| Compound | Symmetry | Theory | Remark | Formation energy per atom [eV/atom] |
|---|---|---|---|---|
| MoPdNi₄ | F-43m | AM05 | doubtful: it includes the strain energy of another functional's geometry | -0.08 |